{"compound": "wolframite WNiO4", "method": "r2SCAN+U", "mean local plus induced spin moment per Ni atom [μ_B]": 2}
{"compound": "In2ZnTe3S", "space_group": "P1, #1", "method": "r2SCAN+rVV10", "average partial charge on zinc by Bader partitioning [e]": 0.67, "average partial charge on indium by Bader partitioning [e]": 0.93, "average partial charge on tellurium by Bader partitioning [e]": -0.54, "average partial charge on sulfur by Bader partitioning [e]": -0.92}